Calculations on antisite gallium on the silver sublattice (Ga_Ag) in chalcopyrite silver gallium diselenide with HSE06 (remark: further charges may be stable) yield a (+2/+1) thermodynamic transition level above the valence band edge of 1.09 eV, a (+2/+1) thermodynamic transition level below the conduction band edge of 0.31 eV, a (+1/0) thermodynamic transition level above the valence band edge of 1.15 eV and a (+1/0) thermodynamic transition level below the conduction band edge of 0.25 eV. With HSE06, we obtain for a molybdenum dopant on an arsenic site (Mo_As) in BaZn₂(AsO₄)₂ (space group P2₁/c) (site 4e at 0.45 0.7 0.07) a (+1/0) thermodynamic transition level above the valence band edge of 4.11 eV and a (+1/0) thermodynamic transition level below the conduction band edge of 1.08 eV. With r2SCAN+rVV10 with HSE06 band edges, we obtain for Tm on W's site in 2H-WS2 (space group P63/mmc) (remark: further charges may be stable; 4f levels left out) a (0/-1) thermodynamic transition level above the valence band edge of 0.22 eV and a (0/-1) thermodynamic transition level below the conduction band edge of 1.44 eV. With r2SCAN+rVV10 with HSE06 band edges, we obtain for hydrogen at an interstitial site (Hᵢ) in tellurite (tellurium dioxide) (remark: further charges may be stable) a (+1/-1) thermodynamic transition level above the valence band edge of 2.89 eV and a (+1/-1) thermodynamic transition level below the conduction band edge of 0.41 eV. Calculations on a magnesium dopant on a gallium site (Mg_Ga) in Ga₃O₃(PO₄) (space group R3m) with DD-RSH-CAM (remark: further charges may be stable) yield a (0/-1) thermodynamic transition level above the valence band edge of 2.77 eV and a (0/-1) thermodynamic transition level below the conduction band edge of 4.66 eV. With r2SCAN+rVV10 with HSE06 band edges, we obtain for hydrogen at an interstitial site (Hᵢ) in 2H-molybdenum ditelluride a (+1/0) thermodynamic transition level above the valence band edge of 1.03 eV and a (+1/0) thermodynamic transition level below the conduction band edge of 0.16 eV. Calculations on S on F's site in Na5Pr4Si4O16F (space group I-4) with HSE06 (remark: further charges may be stable; 4f levels left out) yield a (+3/+1) thermodynamic transition level above the valence band edge of 1.57 eV, a (+3/+1) thermodynamic transition level below the conduction band edge of 4.67 eV, a (+1/-1) thermodynamic transition level above the valence band edge of 2.37 eV and a (+1/-1) thermodynamic transition level below the conduction band edge of 3.87 eV. With DD-RSH-CAM, we obtain for a thallium dopant on a lead site (Tl_Pb) in galena (lead sulphide) (space group Fm3̄m) a (0/-1) thermodynamic transition level above the valence band edge of 0.00 eV and a (0/-1) thermodynamic transition level below the conduction band edge of 0.57 eV.